{"compound": "Ti3Al", "space_group": "Pm-3m", "system": "on the lattice of Ti3In", "method": "DFT (r2SCAN)", "density of states within about 0.2 eV of the Fermi energy [states/eV per atom]": 1.077, "Drude plasma energy ħω_p averaged over directions [eV]": 3.067, "direction-averaged ρλ [10⁻¹⁶ Ω m²]": 12.79}
{"compound": "magnesium copper silicide (Mg2Cu3Si)", "space_group": "R-3m", "method": "LDA (VWN)", "density of states within about 0.2 eV of the Fermi energy [states/eV per atom]": 0.243}
{"compound": "Ca2CuZn3 intermetallic", "space_group": "R-3m", "method": "DFT (r2SCAN)", "density of states within about 0.2 eV of the Fermi energy [states/eV per atom]": 0.506, "Drude plasma energy ħω_p averaged over directions [eV]": 5.861, "unscreened plasma energy in the basal plane [eV]": 6.100, "ħω_p,c [eV]": 5.350, "direction-averaged ρλ [10⁻¹⁶ Ω m²]": 11.22, "bulk resistivity × MFP, basal plane [10⁻¹⁶ Ω m²]": 10.27}
{"compound": "WMoRu intermetallic", "space_group": "P4/nmm", "method": "MS-B86bl", "density of states within about 0.2 eV of the Fermi energy [states/eV per atom]": 0.698}
{"compound": "Ga5N4As", "space_group": "I-4m2", "method": "DFT (PBEsol)", "density of states within about 0.2 eV of the Fermi energy [states/eV per atom]": 0.092, "Hill-averaged shear modulus GH [GPa]": 69.42, "isotropic Young's modulus in the Voigt–Reuss–Hill (VRH) scheme [GPa]": 180.0, "elastic constant C11 [GPa]": 250.8, "elastic constant C12 [GPa]": 84.72, "elastic constant C13 [GPa]": 116.2}
{"compound": "silver indium telluride (AgInTe2)", "space_group": "R3m", "method": "DFT (r2SCAN)", "density of states within about 0.2 eV of the Fermi energy [states/eV per atom]": 0.131}
{"compound": "TiAu5 intermetallic", "space_group": "P-62m", "system": "at the lattice parameters of ScAu5", "method": "DFT (PBEsol)", "remark": "doubtful: the average over energy may be far from the value at the Fermi level itself, and can even change the other way", "density of states within about 0.2 eV of the Fermi energy [states/eV per atom]": 0.686}
{"compound": "W2TaAl3 intermetallic", "space_group": "Cmmm", "method": "optB88-vdW", "density of states within about 0.2 eV of the Fermi energy [states/eV per atom]": 0.521}